[r²SCAN] Pt1 Si1 Ta1 (space group Pnma): atomic volume = 15.1 Å3/atom
[EAM (force field)] Ag7Ni3 (space group C2/m): atomic volume = 15.5 Å3/atom
[SevenNet-0 (machine-learned potential)] Ba1 In2 O6 Sn1 (space group R3̄): atomic volume = 17.4 Å3/atom
[rVV10] In2Sb4N3P3 (space group P3m1): atomic volume = 23.1 Å3/atom
[MACE-MPA-0 (machine-learned potential)] Ag4 Al2 La1 (space group I4/mmm): atomic volume = 19.7 Å3/atom
[GGA-PBEsol] ordered Mo₀.₅W₀.₅Si₂ (space group P4/nmm), biaxial ε_∥ = +2%, (001) plane: atomic volume = 13.8 Å3/atom
[r²SCAN] Ba1 O6 Pb1 Zr2 (space group Amm2): atomic volume = 14.8 Å3/atom
[r2SCAN+rVV10] Pt4 Se10 V1 (space group C2/m): atomic volume = 21.1 Å3/atom
[GGA-PBEsol] Nb2CoIrNi8 (space group P-4m2): atomic volume = 11.7 Å3/atom
[GGA-PBEsol] Ag2 Mn1 (space group C2/m): atomic volume = 15.8 Å3/atom
[GGA-PBEsol] Fe1 N2 Zr4 (space group Cmcm), collinear AFM, moments changing sign from one (001) plane to the next: atomic volume = 14.6 Å3/atom
[SevenNet-0 (machine-learned potential)] Al3 B4 Ca2 Ga1 O14 (space group R3): atomic volume = 13.6 Å3/atom
[DFT-LDA] B2 iron monosilicide, uniaxial [001] strain of -0.5%: atomic volume = 10.0 Å3/atom
[HSE06+D3(BJ)] Br1 I1 N2 Zr2 (space group Pmm2): atomic volume = 21.9 Å3/atom
[PET-MAD-S 1.6 (machine-learned potential)] K2 N2 Ti1 (space group P3̄m1): atomic volume = 18.6 Å3/atom
[r²SCAN] Au2 Mg1 Si1 Te4 (space group I4̄2m): atomic volume = 30.5 Å3/atom